DFT results

Task: estimate the r²SCAN result for CuMgRhF6 (P42nm).
Answer: magnitude of the Mg quadrupole coupling constant 3.44 MHz, highest ν_NQR(Mg) 1.01 MHz, principal component of the electric field gradient at the rhodium site 3.55 ×10²¹ V/m² and η of the EFG at Rh 0.32

Q: What does r²SCAN give for lanthanum ruthenium palladium germanide (La3Ru2Pd2Ge4) (Immm)?
A: The magnitude of the Pd quadrupole coupling constant is 258 MHz and the highest ν_NQR(Pd) is 77.4 MHz.

Task: estimate the r²SCAN result for BaMg2F6 (P4/mmm).
Answer: magnitude of the Mg quadrupole coupling constant 2.21 MHz and highest ν_NQR(Mg) 0.664 MHz

Task: estimate the r²SCAN result for Sc2CoNi (P4/mmm).
Answer: magnitude of the Co quadrupole coupling constant 16.2 MHz, highest ν_NQR(Co) 3.48 MHz and principal component of the electric field gradient at the nickel site -0.01 ×10²¹ V/m²

Task: estimate the r2SCAN+U+rVV10 result for potassium manganese vanadium chloride (KMnVCl6) (P312).
Answer: magnitude of the Mn quadrupole coupling constant 6.35 MHz, highest ν_NQR(Mn) 1.90 MHz, principal component of the electric field gradient at the vanadium site 7.58 ×10²¹ V/m², η of the EFG at V 0.00, magnitude of the V quadrupole coupling constant 9.53 MHz and highest ν_NQR(V) 2.04 MHz

Q: What does r²SCAN give for ordered SrMg0.5Zn0.5Ag (Ibam)?
A: The magnitude of the Zn quadrupole coupling constant is 2.00 MHz and the highest ν_NQR(Zn) is 0.599 MHz.

Q: What does r2SCAN+U give for CaCu3Mn3RuO12 (R-3)?
A: The magnitude of the Cu quadrupole coupling constant is 49.8 MHz, the highest ν_NQR(Cu) is 25.0 MHz, the principal component of the electric field gradient at the manganese site is 3.52 ×10²¹ V/m², the η of the EFG at Mn is 0.34, the magnitude of the Mn quadrupole coupling constant is 28.1 MHz and the highest ν_NQR(Mn) is 8.25 MHz.

Task: estimate the r2SCAN+rVV10 result for potassium sodium neptunium selenide (KNaNpSe3) (P2_1/m).
Answer: magnitude of the Na quadrupole coupling constant 0.516 MHz and highest ν_NQR(Na) 0.270 MHz

Task: estimate the r2SCAN+U result for olivine LiMnAsO4.
Answer: magnitude of the Mn quadrupole coupling constant 25.2 MHz, highest ν_NQR(Mn) 7.43 MHz, principal component of the electric field gradient at the arsenic site -3.68 ×10²¹ V/m², η of the EFG at As 0.52, magnitude of the As quadrupole coupling constant 27.7 MHz and highest ν_NQR(As) 14.5 MHz

Q: What does r²SCAN give for KZr(HPO4)(PO4) (P2/c)?
A: The magnitude of the H quadrupole coupling constant is 0.115 MHz and the highest ν_NQR(H) is 0.090 MHz.

Task: estimate the r²SCAN result for Y4AlSe2S (P2/m).
Answer: magnitude of the S quadrupole coupling constant 2.62 MHz and highest ν_NQR(S) 1.41 MHz

Q: What does r²SCAN give for sodium beryllium vanadium oxide (NaBeVO4) (I-4)?
A: The magnitude of the Be quadrupole coupling constant is 0.025 MHz, the highest ν_NQR(Be) is 0.013 MHz, the principal component of the electric field gradient at the vanadium site is 0.69 ×10²¹ V/m², the η of the EFG at V is 0.00, the magnitude of the V quadrupole coupling constant is 0.863 MHz and the highest ν_NQR(V) is 0.185 MHz.

Task: estimate the r2SCAN+rVV10 result for C10H14CoN2O10P2 (P21/c).
Answer: magnitude of the Co quadrupole coupling constant 107 MHz, highest ν_NQR(Co) 22.9 MHz, principal component of the electric field gradient at the phosphorus site -3.54 ×10²¹ V/m² and η of the EFG at P 0.63

Task: estimate the r²SCAN result for Rb2Zr(IO3)6 (R-3).
Answer: magnitude of the Zr quadrupole coupling constant 2.15 MHz, highest ν_NQR(Zr) 0.646 MHz, principal component of the electric field gradient at the iodine site -57.6 ×10²¹ V/m², η of the EFG at I 0.39, magnitude of the I quadrupole coupling constant 959 MHz and highest ν_NQR(I) 280 MHz

Q: What does r²SCAN give for lanthanum indium germanide (LaInGe2) (P4_2mc)?
A: The magnitude of the In quadrupole coupling constant is 197 MHz and the highest ν_NQR(In) is 32.5 MHz.

Task: estimate the r2SCAN+rVV10 result for cesium rubidium strontium bromide (Cs2RbSrBr5) (Immm).
Answer: magnitude of the Rb quadrupole coupling constant 4.55 MHz, highest ν_NQR(Rb) 2.57 MHz, principal component of the electric field gradient at the strontium site 1.34 ×10²¹ V/m², η of the EFG at Sr 0.76, magnitude of the Sr quadrupole coupling constant 9.89 MHz and highest ν_NQR(Sr) 1.57 MHz

Task: estimate the r²SCAN result for the Ca-Pd-Cu-Sn compound Ca2Pd3CuSn4 (P-4m2).
Answer: magnitude of the Cu quadrupole coupling constant 3.63 MHz and highest ν_NQR(Cu) 1.82 MHz

Task: estimate the r²SCAN result for Mg2Pd5GeSi2 (P4/mbm).
Answer: magnitude of the Ge quadrupole coupling constant 5.36 MHz, highest ν_NQR(Ge) 0.893 MHz, principal component of the electric field gradient at the silicon site -1.19 ×10²¹ V/m² and η of the EFG at Si 0.09

Q: What does r2SCAN+rVV10 give for RbGa(NH2)4 (P4/n)?
A: The magnitude of the Ga quadrupole coupling constant is 6.31 MHz, the highest ν_NQR(Ga) is 3.16 MHz, the principal component of the electric field gradient at the nitrogen site is -6.62 ×10²¹ V/m², the η of the EFG at N is 0.52, the magnitude of the N quadrupole coupling constant is 3.27 MHz and the highest ν_NQR(N) is 2.87 MHz.

Task: estimate the r2SCAN+rVV10 result for BaSr2SbN (P4/mmm).
Answer: magnitude of the Sr quadrupole coupling constant 153 MHz, highest ν_NQR(Sr) 25.5 MHz, principal component of the electric field gradient at the antimony site 8.77 ×10²¹ V/m², η of the EFG at Sb 0.00, magnitude of the Sb quadrupole coupling constant 115 MHz and highest ν_NQR(Sb) 34.5 MHz

Task: estimate the r2SCAN+U result for copper ruthenium fluoride (CuRuF6) (P-1).
Answer: magnitude of the Ru quadrupole coupling constant 166 MHz and highest ν_NQR(Ru) 49.3 MHz

Task: estimate the r²SCAN result for sodium vanadium hydride (Na6VH8) (Fm-3m).
Answer: magnitude of the V quadrupole coupling constant 0.015 MHz and highest ν_NQR(V) 0.003 MHz

Task: estimate the r²SCAN result for sodium manganese titanium selenide (Na3MnTi2Se6) (P-1).
Answer: magnitude of the Ti quadrupole coupling constant 14.5 MHz and highest ν_NQR(Ti) 2.87 MHz

Q: What does r²SCAN give for the Sr-La-Ni-Ga compound Sr2LaNi4Ga2 (C2/m)?
A: The magnitude of the La quadrupole coupling constant is 83.5 MHz, the highest ν_NQR(La) is 17.6 MHz, the principal component of the electric field gradient at the gallium site is 9.92 ×10²¹ V/m², the η of the EFG at Ga is 0.35, the magnitude of the Ga quadrupole coupling constant is 41.0 MHz and the highest ν_NQR(Ga) is 20.9 MHz.